Compound, Space group, System, Theory, Remark, Result
Ti2GeN, P63/mmc, "Bi substituting for Ti, 25% Bi", HSEsol, -, electronic DOS in a window of about ±0.4 eV centered on the Fermi energy 0.362 states/eV per atom
MgIrO₄, P2₁/c, "(001) surface plane, 5.0 Å film", r2SCAN, -, work function φ 5.89 eV
Sr₂Pt₂In, C2/c, -, PBEsol, -, E_f -0.79 eV atom⁻¹
Rh₈Al, I4/mmm, "(110) surface plane, 22.7 Å film", r2SCAN, -, work function φ 4.95 eV
Pd₅SnSe, P4/mmm, "neutral Se-site vacancy, 28-atom cell", LDA, -, electronic DOS in a window of about ±0.4 eV centered on the Fermi energy 0.472 states/eV per atom
Cs2PdSb2, Cmcm, -, HSE06, -, volume per atom 40.4 Å3/atom
Zr₃C, R3̄m, "(112̄0) surface plane, 4.9 Å film", LDA, -, electronic DOS in a window of about ±0.2 eV centered on the Fermi energy 1.323 states/eV per atom
Mo₃PtSe₄Te₄, R3m, -, HSE06, -, electronic DOS in a window of about ±0.4 eV centered on the Fermi energy 0.189 states/eV per atom
Ag₇In, Fm3̄m, "Pb incorporated on the In sublattice, 1 in 4", r²SCAN+rVV10, -, electronic DOS in a window of about ±0.4 eV centered on the Fermi energy 0.236 states/eV per atom
VPd, P4/nmm, -, r2SCAN, doubtful, avg. Fermi velocity vF 2.903 10⁵ m/s
BaCuSn, C2/m, -, HSE06, doubtful: it includes the strain energy of another functional's geometry, E_f -0.44 eV atom⁻¹
LaIr₃Ni₂, P6/mmm, "neutral antisite La on the Ni sublattice, 36-atom cell", r2SCAN, -, electronic DOS in a window of about ±0.4 eV centered on the Fermi energy 0.822 states/eV per atom